Computed values

FeCo₂Zn (P4/mmm) by r²SCAN => imaginary dielectric function ε2 (interband only) at 3 eV 15, imaginary dielectric function ε2 (interband only) at 5 eV 6.3
NbMn₂Ga₅ (I4/mmm) by r²SCAN => imaginary dielectric function ε2 (interband only) at 3 eV 18, imaginary dielectric function ε2 (interband only) at 5 eV 15